formula & space group & system & theory & remark & specific surface energy [J m-2] \\
\hline
Cs2Cd2SPo2 & C2/m & (010) surface, 9.4 Å film & r2SCAN+rVV10 & doubtful: it includes the strain energy of another functional's geometry & 0.36 \\
Pb4Cd2S3Se3 & C2/m & (010) surface, 18.5 Å film & DFT-r2SCAN & - & 0.39 \\
Y2ZrSb3 & I4/mmm & (001) surface, 9.0 Å film & DFT-r2SCAN & - & 0.59 \\
Ge$_3$SeTe$_2$(11$\bar{2}$0) slab & P3m1 & d$_{slab}$ = 4.1 Å & DFT-PBEsol & - & 0.29 \\
Ga3AlAs4 & P3m1 & (11-20) surface, 6.0 Å film & DFT-PBEsol & - & 0.68 \\
AlAg$_2$Au$_5$(100) slab & Pbam & d$_{slab}$ = 5.6 Å & PET-OMAD-S (machine-learned potential) & - & 1.09 \\
SnAg$_3$La$_4$(100) slab & I4/mmm & d$_{slab}$ = 8.1 Å & PET-OMat-S (machine-learned potential) & - & 0.65 \\
ZnRhSr(110) slab & Pnma & d$_{slab}$ = 7.7 Å & r2SCAN+D3(BJ)-ATM & - & 1.13 \\
CuGd$_2$O$_4$(100) slab & I4/mmm & d$_{slab}$ = 3.9 Å & DFT-PBEsol & - & 1.18 \\
GaInPd$_2$(110) slab & P4/mmm & d$_{slab}$ = 8.7 Å & PET-MAD-S 1.6 (machine-learned potential) & - & 0.89 \\
NiRu$_4$V$_3$(100) slab & I4/mmm & d$_{slab}$ = 10.5 Å & BEEF-vdW & doubtful: it includes the strain energy of another functional's geometry & 2.52 \\
ScGaN2 & R-3m & (10-10) surface, 3.6 Å film & PET-OMat-S (machine-learned potential) & - & 1.50 \\